r²SCAN gives an O atom (neighbours Ga at 1.87 Å (which has 4 O), Ga at 1.88 Å (5 O), Zn at 1.99 Å (4 O); 2.63 Å from the defect) at interstitial H (charge 0; as H on metal; nearest metals Zn at 1.8 Å, Zn at 1.9 Å, Ga at 2.5 Å, Zn at 2.8 Å and Ga at 3.2 Å) in melt-quenched amorphous InGaZnO₄ (quench rate 3 K/ps) (remark: a learned potential made the glass; the structure isn't a minimum in HSE06; this form is never the stable one in HSE06) a net s spin on the atom (in its PAW sphere) of 0.003 electrons and a net p spin on the atom (in its PAW sphere) of 0.058 electrons.